According to r²SCAN, a Ga dangling bond (backed by three N) with Ge in place of the Ga near the interface of HfO2 on GaN(0001) (HfO2/GaN interface 1, gallium-polar (0001) orientation of the GaN, 0.7 Å into the GaN) (remark: one site in one model; not checked against measurements) has a passivation reaction energy (negative if exothermic) exchanging atoms with Ge and α-Ga (Fermi level at mid-gap of GaN) of 1.03 eV.